Simulation summary

Calculations on Nb5Sb (space group Cmmm) with PET-MAD-S 1.6 (machine-learned potential) (remark: without LO-TO splitting) yield a maximum zone-center phonon frequency (no LO-TO splitting) of 228 1/cm.

Calculations on Ta2Sn2S7Se (space group P3m1) (at 0.5 GPa) with r²SCAN+D3(BJ) yield a volumetric change of -1.478 %.